[DFT (PBEsol)] D022 VNi₃: formation energy = -0.27 eV atom⁻¹
[vdW-DF3-opt2] CeCu2Si2 (I4/mmm): stiffness matrix element C33 = 194 GPa, stiffness matrix element C44 = 92.0 GPa, stiffness matrix element C66 = 68.6 GPa